{"formula": "ScGaAl₂N₄", "sg": "P4mm, no. 99", "case": "(110) face, 6.4 Å slab", "xc": "DFT-PBE", "electron affinity [eV]": 3.3}
{"formula": "TiTaCN", "sg": "R3m, no. 160", "case": "neutral vacancy on the Ta sublattice (V(Ta)), simulation box of 28 atoms", "xc": "DFT-r2SCAN", "mean radial shift ⟨Δr⟩ of the defect's first neighbours (negative if inward) [angstrom]": 0.062, "greatest distance moved by any host atom [angstrom]": 0.156}
{"formula": "PbSnO2", "sg": "P4mm", "xc": "PBE0@PBE", "calculated lowest direct band-gap energy E_dir [eV]": 3.151}
{"formula": "ordered Ge₀.₁₂₅Si₀.₈₇₅", "sg": "R3, no. 146", "case": "neutral vacancy on the Ge sublattice (V(Ge)), simulation box of 32 atoms", "xc": "GFN1-xTB (tight binding)", "electronic DOS in a window of about ±0.4 eV centered on the Fermi energy [states/eV per atom]": 0.289}
{"formula": "Ge2Bi2SeTe4", "sg": "Cm", "xc": "DFT-HSE06", "calculated electronic band gap [eV]": 0.6}
{"formula": "hexagonal diamond Sn", "sg": "P63/mmc", "case": "(10-10) surface, 4.0 Å film, hydrogen-capped", "xc": "DFT-r2SCAN", "VBM depth below vacuum [eV]": 5.0}
{"formula": "rock-salt LiCl", "sg": "Fm-3m", "case": "Zn substituting for Li, 1 in 27", "xc": "DFT-PBE", "remark": "doubtful: it includes the strain energy of another functional's geometry", "substitution energy [eV]": 3.8}
{"formula": "La6Ag2SiGeS14", "sg": "P3", "xc": "DFT-r2SCAN", "calculated electronic band gap [eV]": 2.3}
{"formula": "InGaSSe", "case": "atomically thin sheet", "xc": "HSEsol", "remark": "doubtful", "electron affinity [eV]": 4.4}
{"formula": "WMoTe4", "sg": "Pmn21", "case": "sheet, 1 layer", "xc": "PBE+D3(BJ)", "electron work function [eV]": 4.4}
{"formula": "Sb₂S₃", "case": "atomically thin sheet", "xc": "DFT-r2SCAN", "remark": "doubtful: it includes the strain energy of another functional's geometry", "formation energy from the elements [eV per atom]": -0.3}
{"formula": "BeGeAsP", "sg": "Pm", "xc": "DFT-r2SCAN", "remark": "doubtful: it includes the strain energy of another functional's geometry", "ΔE_mix vs. R3m BeGeAs₂ and R3m BeGeP₂ [meV per atom]": 7.526}
{"formula": "InAlAsSb", "sg": "R3m, no. 160", "case": "In-site Mg (Mg(In)), 1 of 7 replaced", "xc": "DFT (LDA)", "calculated E_LUMO − E_HOMO [eV]": 0.000}
{"formula": "Ta₃Nb₃C₂N₄", "sg": "Cm, no. 8", "case": "C-site Si (Si(C)) (next to 4 Nb and 2 Ta), 25% Si-doped", "xc": "DFT-r2SCAN", "electronic DOS in a window of about ±0.4 eV centered on the Fermi energy [states/eV per atom]": 0.355}
{"formula": "beta-HfNI", "case": "atomically thin sheet, 1-layer-thick film", "xc": "DFT-PBE", "VBM depth below vacuum [eV]": 4.8}
{"formula": "A15 Zr3Au", "sg": "Pm-3n", "case": "neutral Au vacancy, 32-atom cell, Zr-rich", "xc": "PET-OMat-S (machine-learned potential)", "ΔE_f [eV]": 2.2}